Simulation summary

When N2 Ti1 Zr1 in C2/m is calculated with DFT-r2SCAN, the density of states within about 0.4 eV of the Fermi level is 0.391 states/eV per atom.
We ran DFT-PBEsol on C5 Ge1 Pb1 Si4 Sn1 in Cm and found that its density of states within about 0.4 eV of the Fermi level is 0.077 states/eV per atom and its energy of mixing from Sn2Si4C5Ge and Pb2Si4C5Ge in the Cm structure is 5.155 meV/atom.
We ran DFT-PBE on a neutral Co vacancy (V_Co) in Al4 Co1 Ni1 Ru2 in R-3m (32-atom cell) (remark: doubtful) and found that its density of states within about 0.4 eV of the Fermi level is 0.276 states/eV per atom.
We ran DFT (LDA) on Zr2Pt3S3Se7 in P3m1 and found that its density of states within about 0.4 eV of the Fermi level is 0.166 states/eV per atom.
When an Au-on-Cu substitution (Au_Cu) in Cu3 Pt1 in Pm-3m (1 in 24) is calculated with DFT-r2SCAN, the density of states within about 0.4 eV of the Fermi level is 0.379 states/eV per atom.
We ran DFT-PBEsol on W substituting for Nb (3-fold site) in Ta2NbN3 in P3 (1 in 6) and found that its density of states within about 0.4 eV of the Fermi level is 0.156 states/eV per atom.
When In2CdSnO4 in Pmm2 is calculated with DFT-PBEsol, the density of states within about 0.4 eV of the Fermi level is 0.185 states/eV per atom.
We ran DFT-PBE on a neutral vanadium vacancy (Vac_V) in N3 Nb1 Ta1 V1 in Amm2 (30-atom cell) and found that its density of states within about 0.4 eV of the Fermi level is 0.298 states/eV per atom.
When an isolated sheet of copper monotelluride is calculated with DFT-PBE, the density of states within about 0.4 eV of the Fermi level is 0.371 states/eV per atom.
When an Al-on-In substitution (Al_In) (next to 8 In, 2 Sr and 2 Zr) in In6 Sr1 Zr1 in P4/mmm (4.17% Al) is calculated with DFT-r2SCAN, the density of states within about 0.4 eV of the Fermi level is 0.445 states/eV per atom.
We ran DFT-PBEsol on a Hf-on-Ti substitution (Hf_Ti) (site 2 of 2) in Ir1 Pt1 Si4 Ti2 in Pm (1 in 8) and found that its density of states within about 0.4 eV of the Fermi level is 0.458 states/eV per atom.
When Al3 Mo1 Ti4 in Cm (under -3% of biaxial strain in the (100) plane (on the ordered crystal's own axes)) is calculated with DFT-r2SCAN, the density of states within about 0.4 eV of the Fermi level is 0.869 states/eV per atom.
We ran optB88-vdW on Ba2TaZrO6 in P4/mmm and found that its density of states within about 0.4 eV of the Fermi level is 0.189 states/eV per atom.
We ran LAK on an In-on-Pd substitution (In_Pd) in Ge1 Pd2 Pt2 Sn1 in Pmmm (25% In) (remark: doubtful: it relaxed to a cell whose proportions differ from the given one's by over 8%) and found that its density of states within about 0.4 eV of the Fermi level is 0.401 states/eV per atom.
When a sheet of TaS2 is calculated with BLYP (remark: doubtful), the density of states within about 0.4 eV of the Fermi level is 0.658 states/eV per atom.
We ran DFT-PBE on an In-on-Si substitution (In_Si) (site 3 of 3) in C5 Mo2 Si3 in R3m (1 in 12) and found that its density of states within about 0.4 eV of the Fermi level is 0.345 states/eV per atom.
When N substituting for S (site 1 of 4) in TaNb3S4Se4 in P3m1 (25% N) is calculated with PBE+D3(BJ), the density of states within about 0.4 eV of the Fermi level is 0.559 states/eV per atom.
When an As-on-Se substitution (As_Se) (10-fold site) in a sheet of Pd1 S4 Se2 Ta2 (25% As) is calculated with DFT-PBE, the density of states within about 0.4 eV of the Fermi level is 0.239 states/eV per atom.
We ran TPSS on a neutral Al vacancy (V_Al) (site 1 of 4) in Al4 C5 Hf1 Zr1 in R3m (33-atom cell) (remark: doubtful) and found that its density of states within about 0.4 eV of the Fermi level is 0.285 states/eV per atom.
We ran SCAN on Al substituting for In in Fe3InC in Pm-3m (25% Al) and found that its density of states within about 0.4 eV of the Fermi level is 0.723 states/eV per atom, its spin polarisation near the Fermi level is -46.90 %, its net spin moment of the cell is 22.99 μB and its largest spin moment on one atom is 2.063 μB.
We ran DFT (LDA) on Cd2 S1 Se1 in R-3m and found that its density of states within about 0.4 eV of the Fermi level is 0.143 states/eV per atom.
We ran GFN1-xTB (tight binding) on an Al-on-Si substitution (Al_Si) (site 6 of 6) in C1 Ge5 Si6 in P3m1 (1 in 18) and found that its density of states within about 0.4 eV of the Fermi level is 0.158 states/eV per atom.
We ran DFT-PBEsol on a neutral O vacancy (V_O) in Li1 O4 Ti2 in I41/amd (28-atom cell) and found that its density of states within about 0.4 eV of the Fermi level is 0.391 states/eV per atom.
We ran RPBE on Cu2 La1 Pt3 in Cmmm and found that its density of states within about 0.4 eV of the Fermi level is 0.440 states/eV per atom.
We ran DFT-r2SCAN on an As-on-Si substitution (As_Si) (next to 6 Pt and 2 Si) in Ge3 Pt8 Si5 in Cm (6.67% As) and found that its density of states within about 0.4 eV of the Fermi level is 0.253 states/eV per atom.
We ran DFT-r2SCAN on a Pb-on-Pt substitution (Pb_Pt) in Al4 Ni3 Pt1 in C2/m (1 in 4) and found that its density of states within about 0.4 eV of the Fermi level is 0.335 states/eV per atom.
We ran LAK on platinum in Fm-3m (remark: doubtful) and found that its density of states within about 0.4 eV of the Fermi level is 1.540 states/eV per atom.
We ran DFT-PBEsol on N2 Ta1 V1 in P-6 and found that its density of states within about 0.4 eV of the Fermi level is 0.248 states/eV per atom.
We ran DFT-PBEsol on neutral antisite Th on the Ru sublattice (Th_Ru) in Ru2 Th1 in I41/amd (under +1% of biaxial strain in the (001) plane, 24-atom cell) and found that its density of states within about 0.4 eV of the Fermi level is 1.048 states/eV per atom.
We ran DFT (LDA) on a Sb-on-Ta substitution (Sb_Ta) in S4 Ta1 V1 in P-6m2 (1 in 4) and found that its density of states within about 0.4 eV of the Fermi level is 0.570 states/eV per atom, its spin polarisation near the Fermi level is -9.68 %, its net spin moment of the cell is 2.021 μB and its largest spin moment on one atom is 0.495 μB.
We ran DFT-PBE on a neutral Si-on-Pt antisite (4-fold site) in Pt2Si in P31m (27-atom cell) and found that its density of states within about 0.4 eV of the Fermi level is 0.256 states/eV per atom.
We ran r2SCAN+D3(BJ) on Mo1 Nb2 Se8 W1 in Pmm2 and found that its density of states within about 0.4 eV of the Fermi level is 0.438 states/eV per atom.